r2SCAN+U predicts that trigonal lithium hexafluoromanganate(IV) (Li2MnF6) (P-3m1) has a mean on site force constant (Li) of 52 N/m, a mean on site force constant (Mn) of 656 N/m and a mean on site force constant (F) of 152 N/m.
r2SCAN gives wurtzite BP (P63mc) a mean on site force constant (B) of 316 N/m and a mean on site force constant (P) of 368 N/m.